Computed values

| Crystal | Case | Functional | Remark | Result |
|---|---|---|---|---|
| CH2 adsorbed on Al/Rh-terminated RhAl(110) precovered with 5.9 Al(CH3) per nm² | 1.01 nm² cell | rev-vdW-DF2 | - | net Bader charge of the adsorbate -0.69 e; adsorbate-induced work function change -0.10 eV; highest adsorbate normal-mode frequency (harmonic approximation) 3031 cm⁻¹ |
| MeOH adsorbed on bare WC(0001), ending in W | molecularly adsorbed at 1.14 per nm² | r²SCAN+rVV10 | - | net Bader charge of the adsorbate -0.02 e; work function shift upon adsorption -0.97 eV |
| HCOO/Ru(0001) (methylcyclopentadienyl precoverage 1.9 nm⁻²) | slab area 1.59 × 10⁻¹⁴ cm² per cell | rev-vdW-DF2 | - | net Bader charge of the adsorbate -0.65 e; adsorbate-induced work function change -0.07 eV; highest adsorbate normal-mode frequency (harmonic approximation) 2916 cm⁻¹ |
| atomic O adsorbed on Al-terminated RuAl(100) precovered with 11.2 CO per nm² | 1.07 nm² cell | rev-vdW-DF2 | the layer rearranges into a higher form than its reference, and a lower one may exist | net Bader charge of the adsorbate -1.48 e; adsorbate-induced work function change -0.04 eV; highest adsorbate normal-mode frequency (harmonic approximation) 510 cm⁻¹ |